Computed values

r²SCAN+rVV10 gives an adsorbed tin cluster of 5 atoms on clean ZrN(100) (lowest total energy among the structures sampled, no cluster-surface reaction) (remark: this method missed its lab check) a binding energy per atom against isolated adatoms (positive if bound) of -0.20 eV, an energy to detach one atom as an isolated adatom of -0.11 eV, a binding energy per atom against free atoms (positive if bound) of 3.69 eV and an energy to split into adsorbed clusters of 3 and 2 atoms of -0.13 eV.

LAK on r²SCAN geometries predicts that an O atom (bonded to 3 Ga at 1.83 to 1.97 Å) in amorphous phase of In-Ga-Zn-O with 1:4:1 cation stoichiometry (quenched structure 6, no defects) (remark: such values missed their lab check; a learned potential made the glass) has a quadrupole coupling C_Q of ¹⁷O of 5.49 MHz.

binary-encounter-Bethe (BEB) theory on Hartree-Fock orbitals with an ωB97M-V threshold gives gaseous Cu(MeCp)2 (name: bis(methylcyclopentadienyl)copper) (remark: not checked against measurements; its ionization threshold is unsure) a total electron-impact ionization cross section at 50 eV of 27.0 Å², a total electron-impact ionization cross section at 70 eV of 28.8 Å², a total electron-impact ionization cross section at 100 eV of 28.3 Å², a total electron-impact ionization cross section at 200 eV of 23.0 Å², a total electron-impact ionization cross section at 500 eV of 13.9 Å² and a total electron-impact ionization cross section at 1000 eV of 8.55 Å².

RPBE//r²SCAN+rVV10 predicts that the reaction Sc(dmae)2* + F* → Sc vacancy + ScF(dmae)2(g) (dmae = 2-dimethylaminoethoxide) at a top Sc atom (originally bonded to 5 F) on (100) ScF3 at the fivefold site (1.62 nm² surface cell) (remark: not checked against measurements; a state may be metastable; includes a rearrangement of the surface; the vacancy's form may be peculiar to r2SCAN+rVV10) has a desorption energy of the etch product of 3.72 eV.

rev-vdW-DF2 predicts that an ordered monolayer of the thiol C18H38S (R-SH → RS* + ½ H2, R = octadecyl) on pristine (0001) facet of Re (1-molecule cell, 3.81 molecules/nm²) (remark: this kind of calculation missed its lab check; such changes were mostly too negative) has a change in work function on coating of -1.90 eV.

r²SCAN+rVV10 gives a wurtzite Al0.67Sc0.33N (0001) film on a W(110) bottom contact and under an Al(111) top contact, electrodes shorted (8 cation planes thick, ordered alloy with zigzag chains of the rarer cation, bcc W and fcc Al strained to fit the film, abrupt single-domain model) (remark: not checked against measurements) a lower principal strain of the bottom electrode to fit the film (positive if tensile) of -4.7 %, a higher principal strain of the bottom electrode to fit the film (positive if tensile) of 3.2 %, a lower principal strain of the top electrode to fit the film (positive if tensile) of 0.0 % and a higher principal strain of the top electrode to fit the film (positive if tensile) of 0.5 %.

dielectric-dependent r²SCAN hybrid on r²SCAN geometries predicts that Cd on B's site at the B core of the 90° Shockley partial in BAs [F-43m] (Burgers vector 1/6⟨112⟩, line along ⟨110⟩, glide plane (111), core structure: glide set, with the double-period reconstruction, one defect per 13.5 Å of line) (remark: the same calculation in r2SCAN missed its lab check in Si) has a binding energy to the dislocation (positive if they attract, Fermi level at mid-gap, charge 0 at the core and -1 in the bulk) of 1.23 eV.

PBEsol ΔSCF on r²SCAN+rVV10 geometries predicts that a C atom (in CH3; bonded to 3 H, and to 3 Co of the surface) of reacted ZnMe2 (split into CH3Zn (on Co) and CH3 (on Co)) on pristine cobalt (0001) substrate (surface concentration Γ = 1.19 nm⁻²) (remark: not checked against measurements; other products may be lower) has a core-level C 1s binding-energy shift (relative to C bonded to 3 H and Zn in gaseous ZnMe2, after adding the adsorbate-free surface's work function) of -0.68 eV.

r²SCAN+rVV10 predicts that the etch step (*O)3SiF + HF(g) → (*O)2SiF2 + *OH (HF breaking the Si-O back bond, with a neighbouring group of the surface as the proton's relay) on α-quartz SiO2(10-10) with a vicinal silanol density of 7.6 nm⁻² (1.31 nm² surface cell) has a lower bound on the transition state's imaginary frequency of 270 cm-1.

PBE0-D3(BJ)//ωB97X-D3(BJ) gives the gas-phase ion-pair formation e⁻ + NbF4(NHtBu) → NbF4⁻ + NHtBu⁺ (rearranged) + e⁻ (remark: not checked against measurements) a thermochemical threshold energy at 0 K of 6.81 eV.

r²SCAN+rVV10 on rescaled rev-vdW-DF2 geometries gives near-surface outward diffusion of atomic F in the Si-terminated IrSi(011) slab (axis convention b < a < c, the least-bound F of an adlayer with θ(F) = 5.1 nm⁻² (4 per cell), other F atoms remaining on the surface, hop from the preferred site 2.15–4.3 Å deep to the preferred site 0–2.15 Å deep) (remark: not checked against measurements; a whole plane shifted sideways, so it may depend on the slab's size) an overall barrier (without zero-point energy) of 0.72 eV.

r²SCAN+rVV10 predicts that the reaction Mg-O + HF → Mg-F + H-O of one molecule with one Mg-O bond in amorphous CaMgSi2O6 (mean over 3 typical bonds) (remark: this method missed its lab check on reaction energies; a learned potential made the glass; the search is unsure in glasses with a metal; many such bonds gave no path; at some sites the attacked bond doesn't fully break) has a reaction energy (from the free gas and the empty glass, negative if favourable) of -0.59 eV.

PBEsol on HSE06 geometries gives the lanthanum-copper pair (La_Al–Cu_i) in α-aluminum(III) oxide [R-3c, no. 167] (defect charge 0, electron spin 1/2, point symmetry ~C1) (remark: this charge is never the stable one) a net spin on all the Al atoms of 0.21 electrons, a net spin on all the Cu atoms of 0.26 electrons, a net spin on all the La atoms of 0.09 electrons and a net spin on all the O atoms of 0.44 electrons.

rev-vdW-DF2 with HSE06 band edges predicts that a substitutional niobium impurity at the barium site (NbBa) in tetragonal perovskite barium metatitanate (chemical potentials referenced to the elemental phases) (remark: the perfect host is probably unstable at 0 K; not checked against measurements) has a formation energy with Fermi level in mid gap of 0.99 eV and a most stable charge with Fermi level in mid gap of 3 e.

optB88-vdW//rev-vdW-DF2 gives the reaction H2* → 2 H* on Ru(10-15) precovered with 1.8 chd per nm² (1.69 nm² cell, chd: 1,3-cyclohexadiene) (remark: the same calculation in rev-vdW-DF2 missed its lab check on clean surfaces' barriers) a reverse activation barrier from the separately adsorbed products of 0.69 eV and an energy of the transition state relative to the gas-phase reactant of -0.46 eV.

r²SCAN+rVV10 gives the reaction Zn-O + H2S → Zn-SH + H-O of one molecule with one Zn-O bond in amorphous InGaZnO4 (at one 1.92 Å bond picked as typical, with the attacked Zn bonded to 4 O, and the leaving O to 1 Ga, 1 Zn and 1 In at angles of 110° and 113° to the bond, at the transition state) (remark: a learned potential made the glass; other bonds change too) an imaginary wavenumber with the rest of the glass held still of 668 cm-1, a distance from the attacked Zn to the leaving O of 2.16 Å, a distance from the attacked Zn to the molecule's S of 2.26 Å, a distance from the molecule's S to the transferred H of 1.44 Å and a distance from the leaving O to the transferred H of 1.54 Å.